DFT results

[optB88-vdW//r2SCAN+rVV10] amorphous SiO2 with 4.1×10¹⁴ OH/cm², reaction O-H* + Ru(EtCp)2 → O-Ru(EtCp)* + EtCpH (Ru(EtCp)2 = bis(ethylcyclopentadienyl)ruthenium) at a full inhibitor layer of (dimethylamino)dimethyl(3,3,3-trifluoropropyl)silane (bound by SiMe2(C2H4CF3)(NMe2) + H* → SiC5H10F3* + C2H7N; 2.1 per nm²), 1.45 nm² supercell (remark: not checked against measurements; an unconfirmed saddle; one patch of a glass that a learned potential made; the slab has a lower form): transition-state energy referenced to the reactants at infinite separation = 1.62 eV, activation barrier from the adsorbed state = 2.71 eV
[rev-vdW-DF2//r2SCAN+rVV10] bare W(110), reaction HfCl4 → HfCl3* + Cl* at a full inhibitor layer of (tert-butyl)(dimethylamino)dimethylsilane (bound by SiMe2(tBu)(NMe2) → SiC8H20N* + ½ H2; 2.0 per nm²), 1.48 nm² cell (remark: not checked against measurements; from a constrained structure, not a true saddle; the inhibitors move aside, over an unknown barrier; the top may be a constrained point on the way into the layer): transition-state energy referenced to the reactants at infinite separation = 1.25 eV, inhibitor-induced shift in transition-state energy (inhibited minus uninhibited surface, each at its best site) = 3.87 eV
[HSE06-D3(BJ)//r2SCAN+rVV10] hydroxylated hexagonal La2O3(0001) (10.0 OH/nm²), reaction [C6H6N]* + MoCl5 → Cl* + [C6H6N]MoCl4 at a full inhibitor layer of aniline (bound by aniline + OH* → C6H6N* + H2O; 3.3 per nm²), less one molecule per cell,, 1.20 nm² supercell (remark: not checked against measurements; its electronic state is in doubt; the slab has a lower form; the surface has many forms, and lower ones may exist): transition-state energy referenced to the reactants at infinite separation = -1.55 eV
[ωB97M-V//r2SCAN+rVV10] amorphous HfO2 with 6.7 OH per nm², reaction [C6H6N]* + GaCl3 → Cl* + [C6H6N]GaCl2 at a full inhibitor layer of aniline (bound by aniline + OH* → C6H6N* + H2O; 4.2 per nm²), less one molecule per cell,, 1.19 nm² cell (remark: not checked against measurements; from a constrained structure, not a true saddle; one patch of a glass that a learned potential made): transition-state energy referenced to the reactants at infinite separation = -0.74 eV, activation barrier from the adsorbed state = 0.43 eV